First-principles data

compound  symmetry  system  theory  remark  surface energy [J/m²]
MgCd2O3  P-3m1  (10-10) surface plane, film thickness 8.4 Å  PET-OMat-S (machine-learned potential)  -  1.64
rock-salt TiN  Fm-3m  (110) surface, 8.9 Å film  GGA-PBEsol  -  2.95
TaWN2  Imm2  (100) surface, 8.8 Å film  GGA-PBEsol  doubtful: it includes the strain energy of another functional's geometry  2.57
Al3As2Sb  Imm2  (010) surface plane, film thickness 6.2 Å  PET-OMat-S (machine-learned potential)  -  0.72
Mo2AsP  Pmn2_1  (100) surface plane, film thickness 9.8 Å  WC  doubtful: it includes the strain energy of another functional's geometry  2.05
Ni2GeSi  P2_1  (100) surface plane, film thickness 13.6 Å  r2SCAN meta-GGA  -  0.56
YRu2Si2  I4/mmm  (100) surface, 8.3 Å film  SevenNet-l3i5 (machine-learned potential)  -  2.11
Ti2N2O  Cmc2_1  (010) surface plane, film thickness 6.0 Å  WC  doubtful: it includes the strain energy of another functional's geometry  1.46